{"formula": "GaAlFe6Si4", "sg": "P6/mmm", "xc": "r²SCAN", "K0 [GPa]": 150}
{"formula": "Al3PAs2", "sg": "P63mc", "xc": "vdW-DF-cx", "average electron effective mass [m_0]": 0.38}
{"formula": "Ga3ZnCa", "sg": "I4mm", "case": "(100) face, 4.1 Å thick film", "xc": "HSEsol", "remark": "doubtful: it includes the strain energy of another functional's geometry", "specific surface energy [J m⁻²]": 0.97}
{"formula": "InAl4AsSb4", "sg": "R3m", "case": "(11-20) surface, 8.7 Å film", "xc": "HSE06", "⟨dNN⟩ [Å]": 2.609, "film thickness measured between the outermost atomic centers [Å]": 7.662, "minimum distance between any two atoms [Å]": 2.419}
{"formula": "In4Au3AgO8", "sg": "R-3m", "xc": "r²SCANh", "excess enthalpy over a mechanical mixture of R-3m AgInO2 and R-3m AuInO2 [meV/atom]": -11.51}
{"formula": "Mg2HfGa5", "sg": "C2/m", "case": "Sn substituting for Ga (next to 8 Ga and 4 Hf), 1 in 20", "xc": "PBEsol", "remark": "doubtful", "ΔE_sub [eV]": 0.61}
{"formula": "Ti3Mn8Al", "sg": "P3m1", "case": "V substituting for Ti (next to 3 Al, 12 Mn and 1 Ti), 1 in 9", "xc": "HSE06", "remark": "doubtful: the cells may differ in a second way, such as a distortion that only some of them made, so their differences needn't come from the stated change", "N(E) within ~0.4 eV of EF [states/eV per atom]": 0.606}
{"formula": "Ir3Mo", "sg": "P63/mmc", "case": "Rh_Mo, sublattice concentration 1/6", "xc": "PBEsol", "N(E) within ~0.4 eV of EF [states/eV per atom]": 0.763}
{"formula": "LaPo", "sg": "Fm-3m", "case": "V_Po^×, supercell of 32 atoms", "xc": "PBEsol", "N(E) within ~0.4 eV of EF [states/eV per atom]": 0.807}
{"formula": "NiSrF4", "sg": "Cmc21", "xc": "HSE06", "remark": "not the ground state", "net magnetization [Bohr magnetons per atom]": 0.33}
{"formula": "Nb3Ti7", "sg": "C2/m", "case": "(100) face, 13.0 Å thick film", "xc": "HSEsol", "work function [eV]": 3.81}
{"formula": "Mg2SeTe", "sg": "Cm", "case": "Sb_Se (site 2 of 2), sublattice concentration 1/12", "xc": "PBEsol", "total spin magnetic moment of the cell [μ_B]": 1, "largest single-site spin moment (m_max) [μ_B]": 0.325}